DFT results

## WReS4 in No. 59, two-dimensional (2D) nanosheet, number of layers: 3
r²SCAN results
work function: 4.38 eV

## Ge3S2Se in P21/m, P substituting for S (site 2 of 2), 1 in 8
r2SCAN+rVV10 results
substitution energy: 1.06 eV

## CaCoGa6 in No. 123
GGA-PBEsol results
density of states within about 0.4 eV of the Fermi level: 0.430 states/eV per atom

## MgSc4C2S in No. 187
PET-OMat-S (machine-learned potential) results
formation energy: -0.86 eV per atom

## Zr5MoRh4 in No. 123, (110) surface, 7.0 Å thin film
GGA-PBEsol results
density of states within about 0.2 eV of the Fermi level: 0.907 states/eV per atom

## Co2RhNiAgAl5 in No. 38
MACE-MPA-0 (machine-learned potential) results
shear modulus (Hill average): 59.34 GPa
Young's modulus (Hill average): 158.9 GPa
highest zone-centre vibration of the computed cell: 359.5 cm⁻¹
Poisson's ratio (Hill average): 0.339
longitudinal speed of sound in a polycrystal: 6.040 km/s
transverse speed of sound in a polycrystal: 2.978 km/s

## Al5N4P in No. 119, neutral P vacancy defect, 50-atom supercell, elemental reference states
GAM results
remark: doubtful: it includes the strain energy of another functional's geometry
formation energy: -0.82 eV

## ordered Cd0.8Hg0.2S in No. 44
PET-MAD-S 1.6 (machine-learned potential) results
bulk modulus: 59 GPa

## Na2Li2HfO4 in No. 12, (001) surface, 12.2 Å thin film
HSE results
computed smallest direct gap: 4.274 eV

## SrPdSb in P-6m2, (11-20) surface, 4.5 Å film
HISS+SOC results
computed band gap: 0.00 eV

## SrLa2Rh9 in R-3m, neutral Rh vacancy (site 3 of 3), 36-atom cell
r2SCAN+D3(BJ)-ATM+SOC results
density of states within about 0.4 eV of the Fermi level: 0.970 states/eV per atom

## InPb2I5 in No. 69, neutral I vacancy defect (14-fold site), 32-atom supercell, elemental reference states
DFT-LDA results
formation energy: 2.46 eV

## ordered CdS0.5Se0.5 in No. 160, neutral interstitial O, 48 atoms per supercell
LC-ωPBE results
computed widest gap near the Fermi level: 6.168 eV
computed gap between filled and empty levels: 6.168 eV

## NbW3Mo6 in No. 11, (010) surface, 8.9 Å thin film
r2SCAN+SOC results
remark: doubtful: it includes the strain energy of another functional's geometry
surface energy: 3.12 J/m²

## YPt2Cu in I4/mmm, (100) surface, 4.1 Å film
GGA-PBEsol results
work function: 3.82 eV

## Sr2LuBiO6 in C2/m, neutral Sr interstitial, 30-atom cell, from the pure elements
vdW-DF-cx results
remark: doubtful: it includes the strain energy of another functional's geometry
formation energy: 0.40 eV

## Y8GaGe3Te4 in No. 166
WC results
density of states within about 0.4 eV of the Fermi level: 0.448 states/eV per atom

## Sn2GeS2Se4 in No. 12
DFT-LDA results
computed band gap: 0.31 eV

## Ba3In2O4S2 in No. 139, (101) surface, 12.7 Å thin film
SevenNet-0 (machine-learned potential) results
surface energy: 0.59 J/m²

## LaSn in No. 63, (001) surface, 11.0 Å thin film
HSE results
remark: doubtful: it includes the strain energy of another functional's geometry
surface energy: 0.83 J/m²

## CaYAgS3 in No. 11, (100) surface, 14.6 Å thin film
r2SCAN+SOC results
electron affinity: 4.38 eV

## Fe2Zr3Si4, film, in (010) orientation,, about 8 Å thick, orientation given in the ordered crystal's axes, with cobalt in place of the outermost iron
r²SCAN results
density of states within about 0.2 eV of the Fermi level: 0.502 states/eV per atom
spin polarisation near the Fermi level: -11.98 %
largest spin moment on one atom: 1.789 μB

## ScIn6GaN8 in No. 12, neutral Sc antisite on the In site (site 3 of 3), 32-atom supercell, elemental reference states
HSE results
remark: doubtful: it includes the strain energy of another functional's geometry
formation energy: -4.57 eV

## ZrCuGaSe3 in Cmcm, (010) surface, 13.4 Å film
r²SCAN results
ionization potential: 4.71 eV